First-principles data

compound & symmetry & system & theory & energy relative to the unstrained cell [meV/atom] & shear stress [GPa] \\
\hline
gallium phosphide & R-3m & shear strain of +1.5% between the [11-20] and [1-100] directions & GFN1-xTB (tight binding) & 0.487 & 0.453 \\